{"formula": "SrCoCuGa2", "sg": "P4/mmm", "xc": "TM", "E_form [eV/atom]": -0.1}
{"formula": "tungsten antimonide WSb₄", "sg": "C2/c, No. 15", "xc": "DFT-PBEsol", "E_form [eV/atom]": 0.3}
{"formula": "Fe₃Au₅ intermetallic", "sg": "P2/m, No. 10", "xc": "DFT-r2SCAN", "remark": "not the ground state", "E_form [eV/atom]": 0.2}
{"formula": "hafnium titanium platinum sulfide HfTiPtS₆", "sg": "P3m1, No. 156", "xc": "r²SCAN+D3(BJ)", "E_form [eV/atom]": -1.3}
{"formula": "AgSb₂Br₁₂", "sg": "P1̄, No. 2", "xc": "r²SCAN+D3(BJ)", "E_form [eV/atom]": -0.6}
{"formula": "Si₂SO₃", "sg": "P1, No. 1", "case": "P1 site ordering, fraction of unlike pairs = 42%", "xc": "SevenNet-l3i5 (machine-learned potential)", "E_form [eV/atom]": -2.2}
{"formula": "Ni₈AgAl₃ intermetallic", "sg": "P6̄m2, No. 187", "xc": "PET-OMat-S (machine-learned potential)", "E_form [eV/atom]": -0.2}
{"formula": "Sc₄PSeS₂", "sg": "Imma, No. 74", "case": "Imma site ordering, fraction of unlike pairs = 62%", "xc": "PET-OMat-S (machine-learned potential)", "E_form [eV/atom]": -1.7}
{"formula": "TaAsTe", "sg": "Immm, No. 71", "xc": "DFT-r2SCAN", "E_form [eV/atom]": -0.4}
{"formula": "vanadium molybdenum boride VMoB", "sg": "Cmcm, No. 63", "xc": "DFT-r2SCAN", "E_form [eV/atom]": -0.5}
{"formula": "CuCN", "sg": "P6mm, No. 183", "xc": "r²SCAN+D3(BJ)", "remark": "doubtful: it relaxed to a cell whose proportions differ from the given one's by over 8%", "E_form [eV/atom]": 0.3, "observed": "CuCN (phase not stated): formation enthalpy 96.2 kJ/mol (298 K)"}
{"formula": "W₂V₂SSe₇", "sg": "P3m1, No. 156", "xc": "DFT (LDA)", "remark": "doubtful: it includes the strain energy of another functional's geometry", "E_form [eV/atom]": -0.7}
{"formula": "CsIBr₆", "sg": "P1̄, No. 2", "xc": "DFT-HSE06", "remark": "doubtful: it includes the strain energy of another functional's geometry", "E_form [eV/atom]": -0.6}
{"formula": "TlIBr₆", "sg": "R3̄m, No. 166", "xc": "DFT (LDA)", "remark": "doubtful: it includes the strain energy of another functional's geometry", "E_form [eV/atom]": -0.4}
{"formula": "GdAsO₄", "sg": "I4₁/a, No. 88", "xc": "DFT-r2SCAN", "E_form [eV/atom]": -2.6}
{"formula": "strontium silicide Sr₂Si₃", "sg": "Cmcm, No. 63", "xc": "r²SCAN-L", "remark": "doubtful: it includes the strain energy of another functional's geometry", "E_form [eV/atom]": -0.4}